[r2SCAN+SOC] MgHfBi (P4/nmm): near-Fermi-level density of states (DOS, window half-width ≈ 0.2 eV) = 0.356 states/eV per atom
[LDA] YAl₃O₆ (C2/c, no. 15) (remark: doubtful: it includes the strain energy of another functional's geometry): formation enthalpy = -3.5 eV per atom
[vdW-DF3-opt1] TaCu (P4/nmm, no. 129), (110) surface plane, 7.9 Å thick: work function φ = 4.6 eV
[HSE06] Ni₇As₂Te (I4/mmm, no. 139), (100) surface plane, 3.8 Å thick: work function φ = 4.5 eV
[r²SCAN] LaYSbBi (R3m): near-Fermi-level density of states (DOS, window half-width ≈ 0.4 eV) = 0.130 states/eV per atom
[MACE-MPA-0 (machine-learned potential)] HfS2 (Fd-3m): longitudinal wave speed cL in a polycrystal = 3.870 km s⁻¹, vt (polycrystal) = 2.259 km s⁻¹, elastic Debye temperature θD = 261.0 K
[TM] Mg₄Au₃Ge (P4/mmm, no. 123), neutral magnesium-on-gold antisite defect (next to 6 Au and 8 Mg), 32-atom host supercell: near-Fermi-level density of states (DOS, window half-width ≈ 0.4 eV) = 0.287 states/eV per atom
[r²SCAN] Cu₂AlBS₄ (I4̄, no. 82), (100) surface plane, 7.6 Å thick: E_vac − E_CBM = 4.2 eV
[r²SCAN] Y₄OsBr₄ (C2/c, no. 15): a = 12.65 Å, length of lattice vector b = 12.49 Å, c lattice constant = 6.596 Å
[r²SCAN] La₂NiAgZn (P2₁/m, no. 11): near-Fermi-level density of states (DOS, window half-width ≈ 0.2 eV) = 0.765 states/eV per atom
[rev-vdW-DF2] HfSeTe (P3̄m1, no. 164), atomically thin sheet, 2-layer stack: near-Fermi-level density of states (DOS, window half-width ≈ 0.2 eV) = 0.224 states/eV per atom
[r²SCAN] C15 TaCo2 (Fd-3m): near-Fermi-level density of states (DOS, window half-width ≈ 0.4 eV) = 1.001 states/eV per atom, degree of spin polarisation around EF = 5.95 %, max. atomic spin moment ms = 1.501 μ_B
[r2SCAN+D3(BJ)] Sr2Rh (Fm-3m): calculated VBM–CBM gap = 0.0 eV
[MS-B86bl] ZrNb3CN3 (P3m1), P substituting for N (site 1 of 3), 1 in 12: near-Fermi-level density of states (DOS, window half-width ≈ 0.4 eV) = 0.380 states/eV per atom
[LDA] SrIrGaO₆ (P312, no. 149), (112̄0) surface plane, 10.3 Å thick (remark: doubtful: the gap is so narrow that the bands may be crossed or inverted): calculated smallest valence-to-conduction band gap at the same k-point = 0.137 eV
[HSE06] CdHg2Zn2Te5 (C2): min. internuclear distance = 2.664 Å